compound & symmetry & theory & result & expt. \\
\hline
La2FeRhTe6 & Cmcm & r²SCAN+rVV10 & theoretical density 6.98 g/cc; formation energy with respect to competing phases 117 meV/atom; cohesive energy (E$_{coh}$) 4.43 eV atom⁻¹; DOS at the Fermi level 0.29 per eV per atom & - \\
SnIr$_{2}$O$_{6}$ & No. 162 & r²SCAN+rVV10 & theoretical density 9.97 g/cc; formation energy with respect to competing phases 194 meV/atom; cohesive energy (E$_{coh}$) 5.09 eV atom⁻¹; DOS at the Fermi level 0.21 per eV per atom & - \\
Mn$_{3}$B & No. 11 & r²SCAN & theoretical density 6.30 g/cc; formation energy with respect to competing phases 187 meV/atom; cohesive energy (E$_{coh}$) 4.02 eV atom⁻¹; DOS at the Fermi level 0.44 per eV per atom & - \\
Sc$_{2}$MoN$_{4}$ & No. 13 & r²SCAN & theoretical density 4.73 g/cc; formation energy with respect to competing phases 256 meV/atom; cohesive energy (E$_{coh}$) 5.88 eV atom⁻¹ & - \\
CoAu$_{2}$Mo$_{2}$Te$_{5}$ & No. 166 & r²SCAN+rVV10 & theoretical density 9.01 g/cc; formation energy with respect to competing phases 130 meV/atom; cohesive energy (E$_{coh}$) 3.80 eV atom⁻¹; DOS at the Fermi level 0.30 per eV per atom & - \\
GaP$_{3}$N$_{6}$ & No. 1 & r²SCAN+rVV10 & theoretical density 3.81 g/cc; formation energy with respect to competing phases -49 meV/atom; cohesive energy (E$_{coh}$) 4.81 eV atom⁻¹ & - \\
SnGe$_{3}$Te$_{4}$ & No. 160 & r²SCAN+rVV10 & theoretical density 6.10 g/cc; formation energy with respect to competing phases 38 meV/atom; cohesive energy (E$_{coh}$) 3.29 eV atom⁻¹ & - \\
Ba$_{3}$Mg$_{2}$In$_{3}$ & No. 63 & r²SCAN & theoretical density 4.73 g/cc; formation energy with respect to competing phases 38 meV/atom; cohesive energy (E$_{coh}$) 2.53 eV atom⁻¹; DOS at the Fermi level 0.73 per eV per atom & - \\
Na$_{2}$FeOsO$_{6}$ & No. 14 & r²SCAN+U & theoretical density 5.94 g/cc; formation energy with respect to competing phases 7 meV/atom; DOS at the Fermi level 0.23 per eV per atom & - \\
Cu4MgO3 & C2/c & r²SCAN & theoretical density 5.61 g/cc; cohesive energy (E$_{coh}$) 4.23 eV atom⁻¹ & - \\
HfO$_{2}$ (hafnium oxide) & No. 62 & r²SCAN & theoretical density 8.29 g/cc; cohesive energy (E$_{coh}$) 7.68 eV atom⁻¹ & HfO2 (phase not stated): density = 10.2 g/cm³, cohesive energy = 7.815 eV per atom (heats of formation) \\
BiRhRuO$_{6}$ & No. 11 & r²SCAN+rVV10 & theoretical density 8.02 g/cc; formation energy with respect to competing phases 40 meV/atom; cohesive energy (E$_{coh}$) 4.70 eV atom⁻¹; DOS at the Fermi level 0.23 per eV per atom & - \\